1. lead molybdenum tungsten oxide Pb₄MoWO₁₀ in Cm: DFT (PBE) mean atomic volume 18.7 Å³/atom
2. orthorhombic calcium dichloride(001) surface in Pnnm, 4.1 Å thick layer: optB88-vdW calculated bandgap energy 5.82 eV; vs experiment: bulk CaCl2 (Pnnm): band gap 10.5 eV (single crystal, XPS and quantum yield)
3. β-GaSe in P63/mmc, sheet, 3 layers: HSE06@PBE electron affinity χ 3.72 eV; vs experiment: GaSe (phase not stated): electron affinity 3.35 eV
4. ThOSe in P4/nmm, (100) surface, 10.0 Å film: HSE06 hybrid DFT electron affinity χ 2.45 eV